DFT results

With r2SCAN, we obtain for MgRu (space group P4/mmm) an energy of formation of 0.2 eV per atom.

With r2SCAN disordered spins, we obtain for CoNb (space group Pm3̄m, No. 221) (transition: Curie) a mean-field Curie temperature from disordered spins of 542 K.

With r2SCAN, we obtain for Mg3W2Mo3N10 (space group Cmcm) an energy of formation of -0.7 eV per atom.

With r2SCAN, we obtain for Ga₃LuO₉Y₂(213̄0) surface (space group P6₃cm, No. 185) a surface energy of 1.0 J/m².